Calculations on the band of the bend of OH bonded to Hf and Si (mixed with the Si-O stretch of O bonded to Hf and Si; 2 modes per cell) at the reacting site after the step O-HfI3* + NH3 → O-HfI2(NH2)* + HI (earlier: HfI4 binds at O-H and loses I as HI) on α-cristobalite SiO2(101) with 4.9 single silanols per nm² (1.6 nm² cell) with GGA-PBEsol (remark: not checked against measurements; another conformer than in r2SCAN+rVV10; the product may have lower forms) yield a per-cell infrared absorption intensity for light polarized normal to the surface of 560 km/mol.